At the rev-vdW-DF2 level, the step Al(C₂H₅)Cl₂* → AlCl₂* + C₂H₅* on the (001) surface of η2-CuAl (b < c < a) with Al/Cu termination (remark: this method puts whole depositions too far uphill) shows a reaction energy with each species adsorbed separately of 0.23 eV.
According to HSE06, Mn replacing Al (Mn_Al) in 2H-AlN (spin-polarized, total moment 2 μB at charge state +2 and 3 μB at charge state +1) (remark: such energies were too low in their lab check) has a vertical photoluminescence energy for electron capture at charge +2 of 3.98 eV and a vertical photoionisation energy for hole release from charge state +2 of 1.61 eV.
According to PBEsol on r2SCAN geometries, amorphous Ta₅₀N₃₂O₁₈ with one added Pd atom (inserted into the largest voids, then relaxed, average over sites) (remark: the same calculation in r2SCAN missed its lab check; a learned potential made the glass; the glass settled further at some sites; other atoms move most in some hops; single hops understate the barrier to diffusion) has a minimum single-hop barrier of 1.32 eV and a saddle-point solution energy of the lowest-barrier hop vs. bulk Pd of 2.19 eV.
At the TASK level, a vacant In site close to the coherent, pseudomorphic In₀.₅Ga₀.₅As/InP(001) interface (6.7 Å into the InP from interface 1, site bonded to 4 P) (remark: one site in one model; one charge is only metastable; the defect moves or rebonds away from this site; not converged with the cell's size; the same calculation in HSE06 missed its lab check) shows a -1/-2 trap level above the In₀.₅Ga₀.₅As valence band edge of -0.07 eV.
At the PBEsol on r2SCAN+rVV10 geometries level, halite-structure MgO with 2 Ge and 2 vacancies on the Mg sublattice per 16 formula units (lowest-energy config. found, stress = 0, SG P4mm, pseudocubic a ≤ b ≤ c) (remark: not checked against measurements) shows a mean O Born charge Z* parallel to a of -2.03 e, an average Born effective charge of O along the b axis of -1.90 e and an average c-axis Born charge of oxygen of -1.90 e.
According to HISS, Re replacing In (Re_In) in bixbyite In₂O₃ in Ia-3, #206 (In site with O coordination number 6 and average bond distance 2.18 Å, supercell moment 2 μB for charge +2, 3 μB for charge +1, metastable atomic arrangement for charge +2) (remark: the host also self-traps holes; such values missed their lab check) has a vertical emission energy for recombination of a valence band hole with the defect in charge state +1 of 1.08 eV and a vertical photoionisation energy for hole release from charge state +2 of 3.18 eV.
At the r²SCAN level, the 42 Zn atoms in amorphous multicomponent oxide with In, Ga and Zn cations in a mole ratio of 1:3:6 (defect-free, melt-quenched sample 8) (remark: not checked against measurements; a learned potential made the glass) shows a Zn 1s XPS binding energy shift from the all-Zn average (initial-state approximation, mean of the 3 sites coordinated to 3 O) of 0.65 eV, a Zn 1s XPS binding energy shift from the all-Zn average (initial-state approximation, mean of the 36 sites coordinated to 4 O) of -0.03 eV and a Zn 1s XPS binding energy shift from the all-Zn average (initial-state approximation, mean of the 3 sites coordinated to 5 O) of -0.24 eV.
At the r2SCAN+rVV10 level, a ferroelectric o-phase (Pca21) Hf₀.₅Zr₀.₅O₂ (001) layer between two grounded O-terminated IrO₂ (100) contacts (8 cation planes thick, ordered alloy, rutile IrO2 strained to fit the film, abrupt single-domain model, polarization counted from cubic fluorite, with 1 O removed for each outermost cation at its top interface, polarized away from the top interface, at the interface that the polarization points away from) (remark: not checked against measurements; an electrode reconstructed) shows a vertical distance between the outermost film cations and the electrode's surface plane of 1.33 Å, a buckling Δz of the first electrode plane of 0.45 Å and an areal charge density σ of the nearer electrode half from Bader analysis of -7.38 e/nm².
At the LAK on r2SCAN geometries level, an O atom (bonded to 2 Ga and 2 Zn; 3.00 Å from the defect) at an O vacancy (charge +2; the missing O was bonded to 2 Ga and 1 Zn; nearest metals Ga at 1.9 Å, Ga at 2.0 Å, Zn at 2.0 Å, Zn at 3.2 Å and Ga at 3.3 Å) in a-GaZnO (Ga:Zn = 2:1) (remark: such values missed their lab check; a learned potential made the glass; includes a lasting rearrangement of the glass; the sign means little, as η is near 1) shows a ¹⁷O quadrupole coupling C_Q (eQV_zz/h) of 1.93 MHz.
At the r2SCAN+rVV10 on rescaled rev-vdW-DF2 geometries level, substitutional Ga at the Si site 5.0 Å below the Ni/Si-terminated NiSi(010) surface (indexed with b < a < c) (remark: the same calculation in rev-vdW-DF2 missed its lab check on pure metals) shows a substitution energy of Ga for Si (Ga referenced to gas-phase GaH₃ minus 3/2 H₂, Si to solid Si) of -1.28 eV.
According to r²SCAN, N on O's site next to Si on Al's site in alpha-Al2O3 in R-3c (charge -2, C1 symmetry, local vibrational mode: the only one, shared by the defect's N and Si) (remark: its lab check passed, but had no case like this) has an ω_harm of 997 cm-1, a harmonic frequency with the defect's ²⁸Si replaced by ³⁰Si of 990 cm-1 and a harmonic vibrational frequency with the defect's ¹⁴N replaced by ¹⁵N of 975 cm-1.
According to harmonic transition-state theory on rev-vdW-DF2, the reaction TaCl* → Ta* + Cl* on Si-terminated TaSi2(10-12) precovered with 5.2 Cl per nm² (1.53 nm² cell) (remark: this method missed its lab check on clean surfaces' barriers; the layer rearranges into a higher form than its reference, and a lower one may exist; the barrier may be too high, as the path starts above the reactants' lowest state; the saddle has no imaginary mode on a rigid slab; the surface itself rearranges; the barrier may be too low, as DFT didn't follow the whole path) has a log10 of the forward rate coefficient in s⁻¹ at 200 °C of -24.5, a log10 of the forward rate coefficient in s⁻¹ at 300 °C of -18.1 and a log10 of the forward rate coefficient in s⁻¹ at 400 °C of -13.6.
According to PBEsol, cubic AlNi₃ in Pm-3m, #221 (L1₂ structure, shear on (111) along [1-10], all other stresses relaxed) has a deformation energy (1.4% strain in shear) of 0.4 meV/atom, a deformation energy (3.5% strain in shear) of 2.7 meV/atom, a deformation energy (7% strain in shear) of 10.3 meV/atom, a deformation energy (10.5% strain in shear) of 21.3 meV/atom, a deformation energy (14% strain in shear) of 33.8 meV/atom and a deformation energy (16.2% strain in shear) of 41.5 meV/atom.
According to r2SCAN + T-matrix, interstitial P (Pᵢ) in cubic AsB (charge state +1) (remark: not checked against measurements) has a lowest phonon resonance frequency (sharp or broad resonance) in the scattering phase shifts of 2.1 THz.
At the r²SCAN level, a V_O carrying 2 extra H atoms near the Si₄O₅N₂/Si(001) heterointerface (distance from interface 2 into the Si: 0.6 Å) (remark: one site in one model; shallow levels aren't counted; a nearby site is lower; a lower state of another sort isn't counted) shows a charge state of lowest formation energy over the whole Si band gap of 0.00 e.
At the PBE0-D3(BJ)//ωB97X-D3(BJ) level, gaseous Se(tBu)2 (name: bis(tert-butyl)selenium) shows an IE_v of 7.65 eV.
At the r2SCAN on r2SCAN+rVV10 geometries level, a C atom (bonded to H and 2 C; one of 4 alike) of intact adsorbed MgCp2 on clean (-111)-oriented monoclinic HfO₂ surface (at a coverage of 0.76/nm²) (remark: partly dissociated, with a bond stretched by over 18%) shows a ground-state Bader charge of C of -0.19 e, a Q_Bader of C (final state, incl. core-hole charge) of -1.27 e, an adsorbate's uptake of Bader electrons in response to core ionisation (overstates the charge transfer) of 0.20 and a full span of initial-state C 1s XPS shifts within the set of like atoms (highest − lowest) of 0.11 eV.
According to PBEsol, diffusion of the substitutional Mg–Al-vacancy pair along the Σ3 (112)[1-10] STGB of CsCl-type IrAl (remark: not checked against measurements) has a ΔE_seg (reference: same defect in bulk IrAl, negative = segregation favored) of 0.28 eV.
At the RPBE on rescaled r2SCAN geometries level, the bound O–vacancy pair, with the vacancy on the C site, in trigonal CW₂ in P-31m, #162 (lowest-energy C site, O coordinated by 4 W and 2 C, vacancy formation energy included, O referenced to O₂ gas and C to the pure element) (remark: not checked against measurements) shows a solution energy without ZPE correction of -0.47 eV and a solution energy including r2SCAN zero-point energy of -0.40 eV.
According to PBEsol ΔSCF on HSE06 geometries, an N atom (bonded to 3 Si at 1.68 to 1.75 Å; 2.7 Å from the defect's centre; 1.4 Å into the amorphous Si3N4 from the interface) at an N dangling bond (backed by two Si) with Se in place of the N (charge -2; 3.7 Å into the amorphous Si3N4 from the interface) in a stack of SiO₂/Si₃N₄ (remark: atoms' shifts narrowly missed their lab check; one small model of the interface; atoms move off their sites) has a N 1s binding energy shift relative to the average inside the defect-free amorphous Si₃N₄ of -2.48 eV, a N 1s binding energy shift due to initial-state effects, relative to the line averaged over the interior of the amorphous Si₃N₄ before the defect is introduced of -2.55 eV and a final-state contribution to the N 1s core-level shift relative to the mean line inside defect-free amorphous Si₃N₄ of 0.07 eV.
According to HSE06, H interstitial in amorphous In-W-Zn-O (In:W:Zn = 3:1:2) (averaged across 4 hydroxyl sites whose O is coordinated to 2 In and 1 Zn) (remark: a learned potential made the glass; not checked against measurements) has a lowest single-hop barrier for proton transfer to another O, charge +1 of 0.77 eV.
At the r2SCAN+rVV10 level, the etch step (*O)SiF3 + HF(g) + H2O(g) → *OH + H2O(g) + SiF4(g) (HF breaking the last Si-O back bond, with H2O as the proton's relay; once the site has reacted with 2 HF) on α-quartz SiO₂(10-10) with 7.6 vicinal silanols per nm² (1.31 nm² surface cell) shows an outward dipole difference per cell, μ_final − μ_initial, between the surfaces after and before the step, with any gaseous product desorbed of -0.04 e Å.
According to PBEsol on HSE06 geometries, interstitial C (charge 0; 5.7 Å into the amorphous SiO2 from the interface; nearest its centre are C at 0.0 Å, O at 1.2 Å and Si at 1.9 Å) in a stack of heterostructure of SiO₂ on 4H-SiC with (1-100) substrate orientation (remark: atoms' shifts narrowly missed their lab check; one small model of the interface) has a defect-induced initial-state O 1s core-level shift for one atom 1.2 Å from the defect center of 0.32 eV, a defect-induced initial-state Si 2p core-level shift for one atom 1.9 Å from the defect center of -0.56 eV, a defect-induced initial-state Si 2p core-level shift for one atom 2.0 Å from the defect center of -0.36 eV, a defect-induced initial-state O 1s core-level shift for one atom 2.6 Å from the defect center of 0.27 eV, a defect-induced initial-state O 1s core-level shift for one atom 2.7 Å from the defect center of 0.17 eV and a defect-induced initial-state O 1s core-level shift for one atom 2.8 Å from the defect center of 0.12 eV.
At the HSE06 on r2SCAN geometries level, Bi_P at the In core of the 90° Shockley partial dislocation in cubic InP in F-43m, #216 (Burgers vector 1/6⟨112⟩, line along ⟨110⟩, glide plane (111), core structure: glide set, with the double-period reconstruction, one defect per 16.7 Å of line) (remark: not checked against measurements) shows a lowest-formation-energy charge state in the dislocation core, EF − EV = 64% of Eg of 2 e and a stable q (bulk site, EF 64% of the way from VBM to CBM) of 0.00 e.